DFT results

r2SCAN meta-GGA run on monoclinic BiNb3O9 (P21/m, monoclinic) finished: ⟨q_Bader⟩(Bi) = 2.09 e, ⟨q_Bader⟩(Nb) = 2.90 e, ⟨q_Bader⟩(O) = -1.20 e
r2SCAN meta-GGA run on LuCmV2O8 (I-4m2) finished: electron band mass = 1.10 mₑ
r2SCAN meta-GGA run on orthorhombic BTaTi (Cmcm, orthorhombic) finished: electronic DOS at the Fermi energy = 0.48 per eV per atom
r2SCAN meta-GGA run on monoclinic Cu2La2P3 (C2/m, monoclinic) finished: C_abs/V of a small sphere in water (400–700 nm) = 12 μm²/μm³, C_abs/V of a small sphere in water (700–1350 nm) = 3.5 μm²/μm³